With PBEsol, we obtain for NaLaHf2O6 [R3] (remark: doubtful) a c of 14.07 angstrom.
With HSE06, we obtain for Au5Pt [Cmmm, #65] (-3.6% (100) biaxial strain, out-of-plane dimension fixed) a lowest zone-center optical phonon frequency (negative if imaginary) of 82.04 cm-1.
With r2SCAN+D3(BJ), we obtain for ScK2RbCl6 [R-3, #148] (uniaxially strained by +1% along [11-20]) (remark: without LO-TO splitting) a top zone-centre optical mode of 290 cm-1.
Calculations on alpha-stannous sulfide (at a pressure of 1 GPa) with r2SCAN (remark: without LO-TO splitting) yield a top zone-centre optical mode of 294 cm-1.
Calculations on Ir2SOCl2 [Pm] with vdW-DF-C09 yield an average volume per atom of 16.8 A^3/atom.
With rev-vdW-DF2, we obtain for PbAl2Co2Si [Imma, #74] an average volume per atom of 15.6 A^3/atom.
Calculations on InAu2Y3 [P4/mmm, #123] (biaxially strained by -2% in the (100) plane) with r2SCAN yield a c of 10.94 angstrom, a theoretical density of 8.997 g/cm3, an average nearest-neighbor distance of 3.100 angstrom, a minimum first-shell distance around Au of 3.056 angstrom, a maximum distance from Au to its first-shell neighbors of 3.138 angstrom and a lattice strain perpendicular to the (100) planes of 2.321 %.
With PBEsol, we obtain for ordered Al1.5Ga0.5CO [Fmm2, #42] (uniaxially strained by +0.8% along [010]) (remark: doubtful) a static k value of 12.9.
With PBEsol, we obtain for Cu4ZnRh [F-43m, #216] a lowest zone-center optical phonon frequency (negative if imaginary) of 50.60 cm-1, an EPC constant λ of 0.295 and an electron MFP at 300 K of 8.150 nm.
Calculations on CoLaH6 [R-3m, #166] (biaxially strained by -1.5% in the (0001) plane) with r2SCAN yield an average volume per atom of 8.3 A^3/atom.
Calculations on Al3NiLa4 [Pmm2, #25] with PBEsol yield a lowest zone-center optical phonon frequency (negative if imaginary) of -26.17 cm-1.
Calculations on Pd2In5Sr [Immm, #71] with r2SCAN yield an average volume per atom of 23.6 A^3/atom.